Simulation summary

| crystal | system | functional | C vibrational frequency (lowest of three modes, frozen lattice) [cm⁻¹] | C local vibrational mode (LVM) frequency, middle of three, host frozen [cm⁻¹] | ν_max(C) (highest of 3 modes, fixed host) [cm⁻¹] |
|---|---|---|---|---|---|
| atomic C on the Ru(10-11) surface | 1.5 C atoms/nm², most stable site | rev-vdW-DF2 | 350 | 526 | 544 |